First-principles data

With PBEsol ΔSCF on r2SCAN+rVV10 geometries, we obtain for a surface Ta atom (bonded to 5 N, and to Si of the adsorbate; 0.6 Å below the adsorbate-free surface's top heavy atom) beside reacted SiMe3Cl (split into C3H9Si (on Ta) and Cl (on Ta)) on clean, distorted cubic TaN(100) surface (coverage = 0.65/nm2) (remark: its lab check passed, but had no case like this; the thin slab distorts; the surface is metastable, as it has a lower form; the slab is probably too thin, so it may be 0.4 eV off; its calibration, in a metal, may not carry over; other products may be lower) a core-level Ta 4f7/2 binding energy (from the Fermi level, calibrated to one measured line) of 23.48 eV.
With PBEsol ΔSCF on r2SCAN+rVV10 geometries, we obtain for a surface Ta atom (bonded to 10 Ta; level with the surface's top heavy atom; one of 16 alike) of uncovered (110) face of tantalum a core-level Ta 4f7/2 binding energy (from the Fermi level, calibrated to one measured line) of 21.91 eV and a core-level Ta 4f7/2 binding-energy shift (relative to the substrate's own line) of 0.34 eV.
With HSE06 ΔSCF on r2SCAN+rVV10 geometries, we obtain for a Ta atom (in C10H29N4Ta; bonded to 4 N, and to O of the surface) of reacted Ta(NtBu)(NMe2)3 (turned into C10H29N4Ta (with H2 from the slab, on O)) on α-cristobalite SiO2(101) with 4.9 single silanols per nm² (coverage 0.61 per nm²) (remark: its lab check passed, but had no case like this; its calibration, in a metal, may not carry over; other products may be lower; less sure for a transition metal in a compound) a core-level Ta 4f7/2 binding energy (from the vacuum level of the adsorbate-free surface, calibrated to one measured line) of 30.43 eV.